DFT results

[GGA-PBEsol] NiRu2Hf3 (110) (P4/mmm, no. 123), 11.3 Å thick: density of states within about 0.2 eV of the Fermi level = 0.767 states/eV per atom
[GGA-PBEsol] RuMoV (110) (P4/nmm, no. 129), 8.5 Å thick: density of states within about 0.2 eV of the Fermi level = 0.902 states/eV per atom
[HSEsol] Al7Ag (11-20) (R-3m, no. 166), 4.3 Å thick: density of states within about 0.2 eV of the Fermi level = 0.338 states/eV per atom
[GGA-PBEsol] AgCaSr (100) (I4mm, no. 107), 7.6 Å thick (remark: doubtful: the cells may differ in a second way, such as a distortion that only some of them made, so their differences needn't come from the stated change): density of states within about 0.2 eV of the Fermi level = 0.795 states/eV per atom
[rev-vdW-DF2] PdRu2Hf3 (P4/mmm, no. 123): density of states within about 0.2 eV of the Fermi level = 0.591 states/eV per atom
[HSE06] In3Zr2Sc (Cmmm, no. 65): density of states within about 0.2 eV of the Fermi level = 0.633 states/eV per atom
[HSE06] SrMnPdAs2 (I-4m2), (100) surface, 4.2 Å film: density of states within about 0.2 eV of the Fermi level = 0.298 states/eV per atom, spin polarisation near the Fermi level = -27.02 %, largest spin moment on one atom = 4.031 μB
[TM] PbAgSm (P63mc, no. 186) (remark: doubtful): density of states within about 0.2 eV of the Fermi level = 2.778 states/eV per atom
[HSE12] VNbCSn (11-20) (P-6m2, no. 187), 7.9 Å thick: density of states within about 0.2 eV of the Fermi level = 0.394 states/eV per atom
[r²SCAN] ordered CaGa1.5Al0.5, (010) slab, ca. 9 Å thick, in the ordered crystal's own setting: density of states within about 0.2 eV of the Fermi level = 0.490 states/eV per atom
[r²SCAN] Ni2PdCo (11-20) (R3m, no. 160), 6.4 Å thick: density of states within about 0.2 eV of the Fermi level = 0.927 states/eV per atom, spin polarisation near the Fermi level = -66.06 %, largest spin moment on one atom = 2.212 μB
[HSE06] Ti2AgAl3 (P3m1), (11-20) surface, 7.3 Å film: density of states within about 0.2 eV of the Fermi level = 0.486 states/eV per atom
[r²SCAN] Nb5Ni, (010) film, about 13 Å thick ({110} on the underlying cubic axes), with V for the outermost Nb: density of states within about 0.2 eV of the Fermi level = 1.358 states/eV per atom
[HSE06] FeMo4Nb5 (101) (P4/mmm, no. 123), 9.3 Å thick (remark: doubtful): density of states within about 0.2 eV of the Fermi level = 0.549 states/eV per atom, largest spin moment on one atom = 2.831 μB
[LDA] La3PSe2 (Immm): density of states within about 0.2 eV of the Fermi level = 0.479 states/eV per atom
[rMS-RPBEl] VZrHfS6 (R3, no. 146), isolated sheet, 2-layer-thick film: density of states within about 0.2 eV of the Fermi level = 0.345 states/eV per atom, spin polarisation near the Fermi level = 99.00 %, largest spin moment on one atom = 1.180 μB
[HSE06] ScPd4Au5 (P-1), (001) surface, 12.1 Å film: density of states within about 0.2 eV of the Fermi level = 0.270 states/eV per atom
[r²SCAN] Ni5Co (100) (Cmmm, no. 65), 10.4 Å thick: density of states within about 0.2 eV of the Fermi level = 0.985 states/eV per atom, spin polarisation near the Fermi level = -76.24 %, largest spin moment on one atom = 2.129 μB
[r²SCAN] Ni5CuAl4 (P4/mmm), (110) surface, 4.1 Å film: density of states within about 0.2 eV of the Fermi level = 0.589 states/eV per atom
[GGA-PBEsol] AlNiLaMg, (110) slab, about 8 Å thick, orientation given in the ordered crystal's axes, with thallium in place of the outermost aluminum: density of states within about 0.2 eV of the Fermi level = 0.801 states/eV per atom
[vdW-DF3-opt1] BiIrSc (110) (F-43m, no. 216), 11.3 Å thick: density of states within about 0.2 eV of the Fermi level = 0.793 states/eV per atom
[PBEsol+D3(BJ)] InAuMgCa (C2/m, no. 12): density of states within about 0.2 eV of the Fermi level = 0.444 states/eV per atom
[HSE06] In5Hf2, (100) slab, thickness of about 10 Å, with substitution of the outermost In by Zn: density of states within about 0.2 eV of the Fermi level = 0.668 states/eV per atom
[HSE06] AgPdLa2Ge2 (11-20) (P-6m2, no. 187), 11.0 Å thick: density of states within about 0.2 eV of the Fermi level = 0.542 states/eV per atom